Simulation summary

Formula & Symmetry & Case & Method & Remark & γ_surf [J/m2] \\
\hline
tetragonal Th2Tl (101) surface & I4/mcm & - & r²SCAN & - & 1.11 \\
tetragonal Ag2HgS4Si (001) surface & I-42m & - & r2SCAN+rVV10 & may be polar & 1.22 \\
FeCoB2 & Pmc21 & (102) surface & r²SCAN & - & 2.20 \\
rhombohedral Ca2Ir3O8 (0001) surface & R-3m & - & r²SCAN & - & 0.88 \\